Calculated properties

amorphous InGaZnO_x (In/Ga/Zn molar ratio 3/1/1), mean spectrum of 8 random O atoms, defect-free, quenched sample 4, 1 eV broadening, energy scale calibrated to ZnO's measured peak
functional: r2SCAN with half a core hole
remark: not checked against measurements; a learned potential made the glass
O K-edge absorption cross section at the 1st of 2 peaks: 0.89 Mb
σ_peak (O K-edge, 2nd of 2 peaks): 1.04 Mb

AlN(10-10), with one NH2 on each top Al and one H on each top N, surface N atom (bonded to H and Al, and to Hf of the adsorbate; 0.1 Å above the adsorbate-free surface's top heavy atom) beside the adsorbed product of the step N-H* + N-Hf(NH2)3* → (N)2Hf(NH2)2* + NH3 (earlier: HfCl4 binds at N-H and loses Cl as HCl, then NH3 replaces the grafted group's Cl with NH2, releasing HCl (three times)), coverage 1.08 per nm²
functional: HSE06 ΔSCF on r2SCAN+rVV10 geometries
remark: its lab check passed, but had no case like this; the product may have lower forms
nitrogen 1s ionisation energy referred to the adsorbate-free surface's vacuum level after calibration against a single measured line: 400.73 eV
N 1s chemical shift referenced to the substrate's own N 1s line: -0.21 eV

gas-phase reaction ZrF2Cl2 → ZrFCl2 + F
functional: a collision-limit estimate on ωB97M(2)//PBE0-D3(BJ)
remark: not checked against measurements
common logarithm of an upper bound on the high-pressure-limit rate constant in s⁻¹ at 200 °C: -52.7
common logarithm of an upper bound on the high-pressure-limit rate constant in s⁻¹ at 300 °C: -40.5
common logarithm of an upper bound on the high-pressure-limit rate constant in s⁻¹ at 400 °C: -32.0

initially bare α-MoO3(010), after replacing 3.1 O per nm² by 2 F each, 1.29 nm² cell
functional: rev-vdW-DF2//r2SCAN+rVV10
remark: a rebuilt layer, which a real surface needn't reach; the slab may be too thin
change in vacuum level on surface modification, aligned to the potential in the slab interior: -0.36 eV

bare hexagonal La2O3(0001), reaction MoO2Cl2 → MoO2Cl* + Cl* (dissociative adsorption), 1.20 nm² cell
functional: RPBE//r2SCAN+rVV10
remark: not checked against measurements
energy of adsorption before reaction, with negative values for bound states: -1.01 eV
reaction energy relative to the separated reactants: -1.43 eV

hydroxylated alpha-phase Al₂O₃ (0001) with 15.3 × 10¹⁴ bridging OH groups per cm², C atom (in C13H17HfO; bonded to 3 H and C; C-C 1.49 Å) of the adsorbed product of the step O-H* + Hf(MeCp)2Me(OMe) → O-Hf(MeCp)2(OMe)* + CH4, coverage 0.73 per nm²
functional: PBEsol ΔSCF on r2SCAN+rVV10 geometries
remark: not checked against measurements; the product may have lower forms
core-level C 1s binding-energy shift (relative to C bonded to 3 H and C in gaseous Hf(MeCp)2Me(OMe)): -1.93 eV

an uncharged 180° domain wall in an SnS-type monolayer of GeS, started on a row with an upper metal, two walls per 10 cells
functional: PBEsol
remark: not checked against measurements; the wall may be at a saddle, and functionals differ widely
σDW (negative if stripe domains are more stable): 62.67 meV/Å
wall width (from the steepest gradient between rows): 6.6 Å
maximum polar displacement between domain walls normalized to the single-domain value: 0.99

amorphous InGaZnO_x (In/Ga/Zn molar ratio 2/1/1), In atom (bonded to 5 O; 2.65 Å from the defect) at an O vacancy holding one H (charge +1; as H on metal; the missing O was bonded to 3 In and 1 Zn; nearest metals Zn at 1.9 Å, In at 2.1 Å, In at 2.5 Å, In at 2.6 Å and Zn at 3.5 Å)
functional: HSE06 on r2SCAN geometries
remark: such values missed their lab check, which had only other elements; a learned potential made the glass
¹¹⁵In NMR quadrupolar coupling parameter C_Q: 417 MHz

AlMe2Cl adsorbed on bare β-Ga2O3(010), coverage 0.73 per nm², intact
functional: RPBE-D3//r2SCAN+rVV10
remark: not checked against measurements; counts from the monomer, though the vapour can be largely dimers; the surface is metastable, as it has a lower form; at best metastable, as a reacted form is lower in r2SCAN+rVV10
binding energy to the surface (negative if bound): -2.28 eV

the gas-phase dissociative ionization e⁻ + BH3(thf) → BH3 + THF⁺ + 2 e⁻, thf: tetrahydrofuran
functional: B2GP-PLYP-D3(BJ)//ωB97X-D3(BJ)
remark: not checked against measurements
thermodynamic threshold (T = 0 K): 10.13 eV

rhombohedral YOF (R-3m), interstitial N
functional: r²SCAN
Bader charge on N for defect charge state q = +3: 0.39 e
Bader charge on N for defect charge state q = +2: 0.08 e
Bader charge on N for defect charge state q = +1: -0.27 e
Bader charge on N for defect charge state q = -1: -1.12 e

amorphous InGaZnO_x (In/Ga/Zn molar ratio 5/1/3), O atom (bonded to 3 In and 1 Zn; 2.56 Å from the defect) at an O vacancy holding one H (charge -1; as H on metal; the missing O was bonded to 2 In, 1 Ga and 1 Zn; nearest metals In at 1.8 Å, In at 1.9 Å, In at 2.7 Å, In at 3.3 Å and Ga at 3.6 Å)
functional: r²SCAN
remark: not checked against measurements; a learned potential made the glass; it may ionize in a larger cell; metals trap two of the electrons, and in HSE06 such forms are almost never as stable as charge +1; without the cell's charged background, about 0.2 eV higher per unit of positive charge; with the core hole its sign may differ
initial-state contribution to the O 1s binding energy shift from the average over O atoms in the defect-free film: 0.00 eV
defect-induced initial-state shift in the O 1s binding energy of the same atom: -0.08 eV

amorphous InGaZnO_x (In/Ga/Zn molar ratio 4/1/1), O atom (bonded to 3 In at 2.05 to 2.11 Å), defect-free, quenched sample 1
functional: HSE06 on r2SCAN geometries
remark: such values missed their lab check; a learned potential made the glass
C_Q(¹⁷O): 5.25 MHz

a-Si₃N₄ surface bearing 4.3 NH₂ groups and 4.3 NH groups per nm², reaction Mo(CO)6 → MoC6O6(NH2)* (in which the surface's Si-N bond parts, with what it took from the surface in brackets) at a full inhibitor layer of acetic acid (bound by AcOH + NH2* → C2H3O2* + NH3; 4.3 per nm²), 1.16 nm² cell, gas at 10 Pa
functional: transition-state theory on optB88-vdW//r2SCAN+rVV10
remark: not checked against measurements; its edge-sharing tetrahedra may be unusually reactive; one patch of a glass that a learned potential made; the slab has a lower form; with estimated vibrations
log10 of the net turnover frequency in s⁻¹ at 150 °C, neglecting competing reactions: -12.5
log10 of the net turnover frequency in s⁻¹ at 250 °C, neglecting competing reactions: -10.2
log10 of the net turnover frequency in s⁻¹ at 350 °C, neglecting competing reactions: -8.9

Cl at the coincidence interface of Cu(001) with TiN(001), one solute atom per 0.83 nm², matched at 13:9 surface cells, rotated by 33.7°, TiN strained by 1.5% and 1.5%
functional: RPBE
remark: the same calculation in r2SCAN missed its lab check; an idealized interface, with no sites tried inside the TiN; a lower, rearranged form on a fracture surface isn't counted; a lower, rearranged form isn't counted
Rice-Wang change in cleavage work per impurity atom (negative when embrittling), impurity left on the Cu side of the cleaved interface: -1.83 eV

IrF dissociation step (IrF(a) → Ir(a) + F(a)) on Ir(211) with an existing hydrogen adlayer of 5.5 atoms/nm², 1.09 nm² cell
functional: harmonic transition-state theory on RPBE//rev-vdW-DF2
lg(k_fwd/s⁻¹) at 200 °C: 0.2
lg(k_fwd/s⁻¹) at 300 °C: 2.3
lg(k_fwd/s⁻¹) at 400 °C: 3.8
log10 of the reverse reaction rate per site in s⁻¹ at unit coverages and 300 °C: 12.3